compound & system & method & lowest q = 0 optical phonon frequency ν_opt (minus sign if imaginary) [cm⁻¹] \\
\hline
4H-silicon carbide & +4.5% shear strain between [0001] and [1-100] & Tersoff (force field) & 213.6 \\